Simulation summary

With HSE06, we obtain for Mn at the Ge position (MnGe) in rutile GeO₂ (charge -1, S = 2, approximately D2h symmetry) a net spin on all the Ge atoms of 0.04 electrons, a net spin on all the Mn atoms of 3.73 electrons and a net spin on all the O atoms of 0.23 electrons.

With PBEsol on HSE06 geometries, we obtain for the S–O complex (S_Ge–Oᵢ) in Ge-I (defect charge +1, spin quantum number S = 1/2, quasi-C1 symmetry, lattice fixed at experiment) a net spin on all the Ge atoms of 0.93 electrons, a net spin on all the O atoms of 0.01 electrons and a net spin on all the S atoms of 0.06 electrons.